First-principles data

* Sn<sub>5</sub>Hf<sub>3</sub>B<sub>4</sub>N<sub>4</sub> (Cm): PBEsol (remark: doubtful: the cell and its end members may not have kept one structure) enthalpy of mixing ΔH<sub>mix</sub> from the Cmcm end members Hf<sub>2</sub>BN and Sn<sub>2</sub>BN 68.49 meV per atom